Calculated properties

With LDA, we obtain for Li2TiO3 (C2/c) (on the lattice of Li2ZrO3) a theoretical band gap of 2.19 eV.
With GGA-PBE, we obtain for zinc-blende GaAs (F-43m) (-1.5% uniaxial strain along [111]) an energy relative to the unstrained cell of 2.124 meV/atom and a uniaxial stress, positive in tension of -1.808 GPa.